Computed values

When an NbOI2-type monolayer of NbOCl2 (at -2% strain along the metal-oxygen chain axis with the other axis held, relaxed from a polar start) is calculated with r²SCAN (remark: not checked against measurements), the 2D stress along the metal-oxygen chain axis, positive if tensile is -2.55 N/m and the 2D stress along the halogen-bridged axis, positive if tensile is -0.10 N/m.